First-principles data

## P at the Σ5 (210)[001] symmetric tilt grain boundary in fcc Rh, interstitial, 3.1 solute atoms per nm²
r2SCAN meta-GGA results
shortest phosphorus-rhodium distance: 2.25 Å
Bader charge of the P solute: 0.09 e
expansion normal to the boundary relative to the clean boundary: 0.25 Å